Calculated properties

formula	space group	case	method	result
NbMoRu2	P4/mmm	Zr substituting for Nb, 1 in 8	PBEsol	substitutional energy -0.33 eV
ordered Mg0.5Cd0.25Zn0.25S	P3m1, No. 156	-	PBE	formation energy per atom -1.05 eV/atom